Computed values

When trigonal Rh2Ir2Cu (space group P-3m1, trigonal) is calculated with r²SCAN, the permittivity at 633 nm (ε1) is -22 and the permittivity at 633 nm (ε2) is 30.

When rhombohedral YRh4In3 (space group R-3m, rhombohedral) is calculated with r²SCAN, the permittivity at 633 nm (ε1) is 2.2 and the permittivity at 633 nm (ε2) is 18.

When tetragonal CaHfTiIr2 (space group I-4m2, tetragonal) is calculated with r²SCAN, the permittivity at 633 nm (ε1) is 3.6 and the permittivity at 633 nm (ε2) is 16.

We ran r²SCAN on monoclinic BaIr2Sb2 (space group P21/m, monoclinic) and found that its permittivity at 633 nm (ε1) is -2.8 and its permittivity at 633 nm (ε2) is 13.

We ran r²SCAN on SrAu2Al2 (space group P4/nmm) and found that its permittivity at 633 nm (ε1) is -11 and its permittivity at 633 nm (ε2) is 15.

We ran r²SCAN on tetragonal Ca2Pt4InGe3 (space group P-4m2, tetragonal) and found that its permittivity at 633 nm (ε1) is -9.6 and its permittivity at 633 nm (ε2) is 15.

We ran r²SCAN on hexagonal ScZrSnC (space group P63mc, hexagonal) and found that its permittivity at 633 nm (ε1) is 2.3 and its permittivity at 633 nm (ε2) is 20.

When orthorhombic Cu4ZnSi (space group Cmcm, orthorhombic) is calculated with r²SCAN, the permittivity at 633 nm (ε1) is -13 and the permittivity at 633 nm (ε2) is 12.

When orthorhombic La3Ru2Ge7 (space group Cmmm, orthorhombic) is calculated with r²SCAN, the permittivity at 633 nm (ε1) is 1.2 and the permittivity at 633 nm (ε2) is 18.

We ran r²SCAN on orthorhombic LaAgZn (space group Imm2, orthorhombic) and found that its permittivity at 633 nm (ε1) is -10 and its permittivity at 633 nm (ε2) is 15.

When orthorhombic Mg2AgZn3 (space group Fmmm, orthorhombic) is calculated with r²SCAN, the permittivity at 633 nm (ε1) is -13 and the permittivity at 633 nm (ε2) is 29.

When orthorhombic Ag5Au2Zn (space group Pbam, orthorhombic) is calculated with r²SCAN, the permittivity at 633 nm (ε1) is -17 and the permittivity at 633 nm (ε2) is 3.1.